We ran AM05 on BaAg2Al (R-3m) (on the lattice of BaCu2Al) and found that its DOS near E_F (about ±0.2 eV) is 0.498 states/eV per atom and its Fermi-surface average of v_F is 6.268 10⁵ m/s.
We ran LDA on Zr5Li (P4/mmm) and found that its DOS near E_F (about ±0.2 eV) is 1.182 states/eV per atom.
When Zr2AuCu (I4/mmm) is calculated with SCAN+rVV10, the DOS near E_F (about ±0.2 eV) is 0.955 states/eV per atom and the Fermi-surface average of v_F is 4.929 10⁵ m/s.
We ran PBEsol on TiMo2TaSi4 (Pmm2) (+1.5% uniaxial strain along [010]) and found that its DOS near E_F (about ±0.2 eV) is 0.452 states/eV per atom, its E_strain is 2.655 meV/atom and its uniaxial stress (tension positive) is 3.994 GPa.
When YNiB2 (Amm2) (at 4 GPa) is calculated with HSE06, the DOS near E_F (about ±0.2 eV) is 0.366 states/eV per atom and the Fermi-surface average of v_F is 3.865 10⁵ m/s.
We ran optB88-vdW on gamma-TiCu (-1.5% biaxial strain in the (110) plane) and found that its DOS near E_F (about ±0.2 eV) is 0.604 states/eV per atom, its Fermi-surface average of v_F is 3.869 10⁵ m/s, its E_strain is 5.457 meV/atom and its mean in-plane stress σ_∥ (positive = tensile) is -4.097 GPa.
We ran MS-B86bl on PdB3 (P-6m2) and found that its DOS near E_F (about ±0.2 eV) is 0.299 states/eV per atom and its Fermi-surface average of v_F is 5.666 10⁵ m/s.
When AuPd (I41/amd) is calculated with LDA, the DOS near E_F (about ±0.2 eV) is 0.818 states/eV per atom.
We ran WC on NiCu2 (P-3m1) and found that its DOS near E_F (about ±0.2 eV) is 0.594 states/eV per atom and its Fermi-surface average of v_F is 4.761 10⁵ m/s.
We ran PBEsol on ZrAgGa2 (P4/mmm) (-1.5% biaxial strain in the (001) plane) and found that its DOS near E_F (about ±0.2 eV) is 0.354 states/eV per atom, its Fermi-surface average of v_F is 6.308 10⁵ m/s, its E_strain is 4.857 meV/atom and its mean in-plane stress σ_∥ (positive = tensile) is -2.985 GPa.
When Mg8In (I4/mmm) is calculated with LAK, the DOS near E_F (about ±0.2 eV) is 0.363 states/eV per atom.
We ran TPSS on NbNiCuAl (F-43m) and found that its DOS near E_F (about ±0.2 eV) is 0.579 states/eV per atom and its Fermi-surface average of v_F is 3.803 10⁵ m/s.
When Sc3Ru2Ir (P4/mmm) (on the lattice of Sc3Ru2Ni) is calculated with LDA, the DOS near E_F (about ±0.2 eV) is 0.534 states/eV per atom.
When LaCuTe (P-6m2) is calculated with LDA, the DOS near E_F (about ±0.2 eV) is 0.283 states/eV per atom.
We ran TM on B3AlAsSb3 (R3m) (on the lattice of B3AlPSb3) and found that its DOS near E_F (about ±0.2 eV) is 0.276 states/eV per atom.
When NiAs-type SnCu (P63/mmc) is calculated with r2SCAN+rVV10, the DOS near E_F (about ±0.2 eV) is 0.291 states/eV per atom and the Fermi-surface average of v_F is 11.86 10⁵ m/s.